First-principles data

| Compound | Space group | Method | Remark | Result |
|---|---|---|---|---|
| Cd4OS3 | I-42m, No. 121 | r²SCAN+rVV10 | - | atomic volume 22.4 Å3/atom |
| NiZnAl2 | Pnma, No. 62 | r2SCAN | - | atomic volume 14.2 Å3/atom |
| Pt3Ta on amorphous Al2O3 | - | r2SCAN | a learned potential made the glass; this method failed a lab check: effective work function on HfO₂ | effective work function 4.64 eV |
| Fm-3m KBr(100)/Pm-3m Mg3NF3(100) interface | - | r²SCAN+rVV10 | - | interface separation energy 0.319 J m-2; smallest cross-interface atomic separation 2.71 angstrom; interfacial dipole 0.115 eV |
| Pm-3n W(110)/Fd-3m Ge(110) interface, coincidence cell 2 | - | r²SCAN+rVV10 | this method failed a lab check: work of separation | interface separation energy 3.92 J m-2 |
| InZr2SnTe2 | P-4m2 | r2SCAN | - | theoretical density 7.63 g/cc; energy relative to competing phases -3 meV atom⁻¹; E_coh per atom 4.36 eV atom⁻¹; total DOS at the Fermi energy 0.21 per eV per atom |